r²SCAN gives Zn2CaSi2 in I4/mmm (remark: doubtful) a mean Zn-site bond distance (CN = 4) of 2.505 Å.
HSE06 gives PbSnZnSe3 in P21/m a mean Zn-site bond distance (CN = 4) of 2.504 Å.
r²SCAN gives ordered Cd0.2Zn0.8Se0.3S0.1Te0.6 in Pm a mean Zn-site bond distance (CN = 4) of 2.565 Å.
HSE06 gives Zn4BeMgS6 in Cm a mean Zn-site bond distance (CN = 4) of 2.352 Å.
HSE06 predicts that HgZn2Se2Te in Cm has a mean Zn-site bond distance (CN = 4) of 2.545 Å.
PBEsol predicts that ordered ZnS0.75Te0.25 in Pm has a mean Zn-site bond distance (CN = 4) of 2.403 Å.